Task: estimate the DFT (LDA) result for CuAgHgSiTe4 [I-4].
Answer: alloy formation enthalpy from the I-42m parent compounds Cu<sub>2</sub>HgSiTe<sub>4</sub> and Ag<sub>2</sub>HgSiTe<sub>4</sub> -0.984 meV atom⁻¹